Formula & System & Theory & Remark & Fermi level, counted upwards from the conduction band minimum, at which the ion takes two electrons and parts into a neutral O vacancy and a distant ion (charge +1) [eV] \\
\hline
single F-for-O substitution in an amorphous oxide with cation composition In:Ga:Zn = 1:1:2 & O site, d(Zn–O) = 1.92, 1.95 Å and d(In–O) = 2.11 Å in the defect-free cell & HSE06 (relaxed in HSE06) & a learned potential made the glass; not checked against measurements; one site in one model & 0.12 \\
single F-for-O substitution in an amorphous InGaZnO$_{4}$ model obtained by cooling at 3 K ps⁻¹ & nearest neighbors of the original O atom: Zn (1.96 Å), Ga (2.02 Å), In (2.19 Å), In (2.26 Å) & HSE06 hybrid DFT & a learned potential made the glass; not checked against measurements; one site in one model & 0.69 \\
F on O's site in amorphous In-Ga-Zn oxide (In:Ga:Zn = 4:2:3) & at an O site originally bonded to Ga at 1.80 Å, Zn at 1.89 Å, In at 2.14 Å & HISS & a learned potential made the glass; not checked against measurements; one site in one model & 0.32 \\
F-doped amorphous In-Ga-O (one F_O, In:Ga = 3:1) & O site originally coordinated by four In atoms at 2.13, 2.21, 2.31 and 2.64 Å & DD-PBE0 & a learned potential made the glass; not checked against measurements; one site in one model & 1.14 \\
Cl on O's site in amorphous In-Ga-Zn oxide (In:Ga:Zn = 1:3:2) & at an O site originally bonded to Ga at 1.82 Å, Ga at 1.88 Å, Zn at 1.94 Å & r2SCAN meta-GGA & a learned potential made the glass; not checked against measurements; one site in one model & 0.33 \\
single F-for-O substitution in an amorphous oxide with cation composition In:Ga:Zn = 2:1:2 & oxygen position formerly bound to one zinc (2.01 Å) and three indium atoms (2.08, 2.19, 2.24 Å) & HSE06 hybrid DFT & a learned potential made the glass; not checked against measurements; one site in one model & 0.55 \\
F on O's site in amorphous In-Zn oxide (In:Zn = 1:3) & mean over sites & r2SCAN meta-GGA & a learned potential made the glass; not checked against measurements; the sites that gave a value needn't be typical; some of the neutral vacancies are shallow in r2SCAN, and may ionise in a larger cell & 1.02 \\
F-doped amorphous In-Zn-O (one F_O, In:Zn = 5:1) & oxygen position formerly bound to one zinc (2.07 Å) and three indium atoms (2.16, 2.19, 2.33 Å) & HSE06 (relaxed in HSE06) & a learned potential made the glass; not checked against measurements; one site in one model; includes a lasting rearrangement of the glass & 1.35 \\
single Cl-for-O substitution in an amorphous oxide with cation composition In:Ga:Zn = 1:2:1 & average over sites & HSE06 hybrid DFT & a learned potential made the glass; not checked against measurements; the sites that gave a value needn't be typical & 0.46 \\
F on O's site in amorphous In-Ga-Zn oxide (In:Ga:Zn = 3:2:1) & at an O site originally bonded to Ga at 1.91 Å, In at 2.17 Å, In at 2.21 Å, Zn at 2.24 Å & r2SCAN meta-GGA & a learned potential made the glass; not checked against measurements; one site in one model; includes a lasting rearrangement of the glass & 1.04 \\
single Cl-for-O substitution in an amorphous oxide with cation composition In:Ga:Zn = 1:4:1 & at the oxygen site whose three bonds to gallium measured 1.83, 1.92 and 2.15 Å before defect formation & r2SCAN meta-GGA & a learned potential made the glass; not checked against measurements; one site in one model & 0.69 \\
single Cl-for-O substitution in an amorphous oxide with cation composition In:Ga:Zn = 10:1:1 & at the oxygen site whose three bonds to indium measured 2.01, 2.12 and 2.14 Å before defect formation & DD-PBE0 & a learned potential made the glass; not checked against measurements; one site in one model; includes a lasting rearrangement of the glass & 0.22 \\
Cl-doped amorphous In-Zn-O (one Cl_O, In:Zn = 2:1) & O site originally coordinated by three In at 2.11, 2.14 and 2.16 Å and one Zn at 2.39 Å & r2SCAN meta-GGA & a learned potential made the glass; not checked against measurements; one site in one model & 0.98 \\